DFT results

We ran ωB97X-D3(BJ) on gas-phase abstraction from BBr3 by atomic hydrogen to form BBr2 and HBr and found that its entropy of activation at 298 K and 1 bar (doublet pathway, from separated reactants) is -83.4 J/(mol K) and its ZPE(TS) − ΣZPE(isolated reactants) for the doublet path is 8.0 kJ/mol. When the gas-phase reaction HfI4 + SiH(NH2)3 → HfHI3 + SiI(NH2)3 (second reactant: a molecular model of a hydride on nitride; surface modeled: silicon nitride) is calculated with ωB97X-D3(BJ) (remark: another of the model's groups binds in the highest saddle, which may lie too low), the Δ‡S at 298 K and 1 bar (singlet PES, referenced to separated reactants) is -189.5 J/(mol K) and the zero-point energy correction to the activation enthalpy from separated reactants (singlet pathway) is 5.6 kJ/mol. We ran ωB97X-D3(BJ) on the gas-phase protolysis SiBr4 + HCOOH → SiBr3OCHO + HBr and found that its Δ‡S at 298 K and 1 bar (singlet PES, referenced to separated reactants) is -169.8 J/(mol K) and its zero-point energy correction to the activation enthalpy from separated reactants (singlet pathway) is -4.7 kJ/mol. When the gas-phase ligand exchange SiH2I2 + SiH2Cl2 → SiHClI2 + SiH3Cl is calculated with ωB97X-D3(BJ), the Δ‡S at 298 K and 1 bar (singlet PES, referenced to separated reactants) is -166.3 J/(mol K) and the zero-point energy correction to the activation enthalpy from separated reactants (singlet pathway) is 2.5 kJ/mol. When the gas-phase oxidative addition IrCl(CO)2 + H2O → IrH(OH)Cl(CO)2 is calculated with ωB97X-D3(BJ), the Δ‡S at 298 K and 1 bar (singlet PES, referenced to separated reactants) is -160.2 J/(mol K) and the zero-point energy correction to the activation enthalpy from separated reactants (singlet pathway) is 0.1 kJ/mol. We ran ωB97X-D3(BJ) on the gas-phase abstraction Ru(EtCp)(dmpd) + H → Ru(cyclo[C(CHCH3)CHCHCHCH])(dmpd) + H2 (dmpd: 2,4-dimethylpentadienyl) and found that its entropy of activation at 298 K and 1 bar (doublet pathway, from separated reactants) is -98.9 J/(mol K) and its ZPE(TS) − ΣZPE(isolated reactants) for the doublet path is -6.6 kJ/mol. We ran ωB97X-D3(BJ) on the gas-phase reaction CoCp(CO) + SiF(OH)(OSiH3)2 → CoH(OSiF(OSiH3)2)Cp(CO) (second reactant: a molecular model of a silanol beside a fluoride; surface modeled: silica) and found that its activation entropy ΔS‡ at 298 K and 1 bar (triplet pathway, relative to isolated reactants) is -198.8 J/(mol K) and its ΔE_ZPE (triplet TS minus separated reactants) is -8.9 kJ/mol. When the exchange reaction MoF6(g) + SiCl4(g) → MoClF5(g) + SiCl3F(g) is calculated with ωB97X-D3(BJ), the Δ‡S at 298 K and 1 bar (singlet PES, referenced to separated reactants) is -167.6 J/(mol K) and the zero-point energy correction to the activation enthalpy from separated reactants (singlet pathway) is 4.9 kJ/mol. We ran ωB97X-D3(BJ) (ωB97X-V for some structures) on the oxidative addition reaction W(CO)5 + Si2H6 → W(SiH3)2(CO)5 in the gas phase and found that its Δ‡S at 298 K and 1 bar (singlet PES, referenced to separated reactants) is -156.8 J/(mol K) and its zero-point energy correction to the activation enthalpy from separated reactants (singlet pathway) is 4.1 kJ/mol. We ran ωB97X-D3(BJ) on the gas-phase reaction Ru(C2H5)Cp(CO) + SiH3NHSiH3 → RuH(N(SiH3)2)(C2H5)Cp(CO) (second reactant: a molecular model of an imide bridge; surface modeled: silicon nitride) and found that its Δ‡S at 298 K and 1 bar (singlet PES, referenced to separated reactants) is -203.9 J/(mol K) and its zero-point energy correction to the activation enthalpy from separated reactants (singlet pathway) is 1.2 kJ/mol. When the gas-phase abstraction Ru(cymene)(chd) + OH → Ru(cyclo[C(CH(CH3)2)CHCHC(CH2)CHCH])(chd) + H2O (chd: 1,3-cyclohexadiene, cymene: p-cymene) is calculated with ωB97X-D3(BJ), the entropy of activation at 298 K and 1 bar (doublet pathway, from separated reactants) is -160.7 J/(mol K) and the ZPE(TS) − ΣZPE(isolated reactants) for the doublet path is -0.6 kJ/mol. When the gas-phase reaction Si(CH3)2(N(CH3)2)2 + SiF(OSiH3)3 → SiF(CH3)2(N(CH3)2) + Si(OSiH3)3(N(CH3)2) (second reactant: a molecular model of a fluoride; surface modeled: silica) is calculated with ωB97X-D3(BJ), the Δ‡S at 298 K and 1 bar (singlet PES, referenced to separated reactants) is -241.2 J/(mol K) and the zero-point energy correction to the activation enthalpy from separated reactants (singlet pathway) is 12.3 kJ/mol. When the gas-phase reaction CoCp(CO) + HOSiH2OSiH2OH → CoH(OSiH2OSiH2OH)Cp(CO) (second reactant: a molecular model of a pair of neighbouring silanols; surface modeled: silica) is calculated with ωB97X-D3(BJ), the activation entropy ΔS‡ at 298 K and 1 bar (triplet pathway, relative to isolated reactants) is -200.5 J/(mol K) and the ΔE_ZPE (triplet TS minus separated reactants) is -7.6 kJ/mol. We ran ωB97X-D3(BJ) on the gas-phase formation of MoO(SiH3)Cl2 and HCl from MoOCl3 and SiH4 by silylation and found that its entropy of activation at 298 K and 1 bar (doublet pathway, from separated reactants) is -150.5 J/(mol K) and its ZPE(TS) − ΣZPE(isolated reactants) for the doublet path is -0.9 kJ/mol. We ran ωB97X-D3(BJ) on the gas-phase abstraction Ru(CH3)Cp(CO)2 + H → Ru(CH2)Cp(CO)2 + H2 and found that its entropy of activation at 298 K and 1 bar (doublet pathway, from separated reactants) is -91.9 J/(mol K) and its ZPE(TS) − ΣZPE(isolated reactants) for the doublet path is -5.5 kJ/mol. When the gas-phase abstraction ScCl3 + CH3 → ScCl2 + CH3Cl is calculated with ωB97X-D3(BJ), the entropy of activation at 298 K and 1 bar (doublet pathway, from separated reactants) is -119.3 J/(mol K) and the ZPE(TS) − ΣZPE(isolated reactants) for the doublet path is 12.5 kJ/mol. When the insertion channel of the gas-phase SiCl2 + SiBr4 reaction leading to SiBr3SiBrCl2 is calculated with ωB97X-D3(BJ), the Δ‡S at 298 K and 1 bar (singlet PES, referenced to separated reactants) is -166.8 J/(mol K) and the zero-point energy correction to the activation enthalpy from separated reactants (singlet pathway) is 2.1 kJ/mol. When the gas-phase ligand exchange RuCl2(CO)3 + Si2H6 → RuHCl(CO)3 + SiH3SiH2Cl is calculated with ωB97X-D3(BJ), the Δ‡S at 298 K and 1 bar (singlet PES, referenced to separated reactants) is -177.5 J/(mol K) and the zero-point energy correction to the activation enthalpy from separated reactants (singlet pathway) is 7.0 kJ/mol. We ran ωB97X-D3(BJ) on the gas-phase oxidative addition Rh(hfac)(CO) + NH3 → RhH(hfac)(NH2)(CO) (hfac: hexafluoroacetylacetonate) and found that its Δ‡S at 298 K and 1 bar (singlet PES, referenced to separated reactants) is -163.2 J/(mol K) and its zero-point energy correction to the activation enthalpy from separated reactants (singlet pathway) is -0.8 kJ/mol. We ran ωB97X-D3(BJ) on the addition channel of the gas-phase WO2Cl2 + SiH4 reaction leading to WH(O)(SiH3O)Cl2 and found that its Δ‡S at 298 K and 1 bar (singlet PES, referenced to separated reactants) is -143.5 J/(mol K) and its zero-point energy correction to the activation enthalpy from separated reactants (singlet pathway) is 7.9 kJ/mol. We ran ωB97X-D3(BJ) on the addition channel of the gas-phase MoO2Cl2 + HCl reaction leading to MoO(OH)Cl3 and found that its Δ‡S at 298 K and 1 bar (singlet PES, referenced to separated reactants) is -145.3 J/(mol K) and its zero-point energy correction to the activation enthalpy from separated reactants (singlet pathway) is 1.0 kJ/mol. We ran ωB97X-D3(BJ) on the gas-phase silylation Rh(CH2CHCHCH2)Cp + SiH4 → Rh(CH2CHCHCH2)(SiH3) + CpH and found that its Δ‡S at 298 K and 1 bar (singlet PES, referenced to separated reactants) is -137.6 J/(mol K) and its zero-point energy correction to the activation enthalpy from separated reactants (singlet pathway) is -1.5 kJ/mol. When the gas-phase protolysis CoCp(CO)2 + CH3OH → Co(CH3O)(CO)2 + CpH is calculated with ωB97X-D3(BJ), the Δ‡S at 298 K and 1 bar (singlet PES, referenced to separated reactants) is -160.2 J/(mol K) and the zero-point energy correction to the activation enthalpy from separated reactants (singlet pathway) is -10.1 kJ/mol. When the protonolysis reaction SiH2I2(g) + HCOOH(g) → SiHI2OCHO(g) + H2(g) is calculated with ωB97X-D3(BJ), the Δ‡S at 298 K and 1 bar (singlet PES, referenced to separated reactants) is -171.4 J/(mol K) and the zero-point energy correction to the activation enthalpy from separated reactants (singlet pathway) is -3.1 kJ/mol.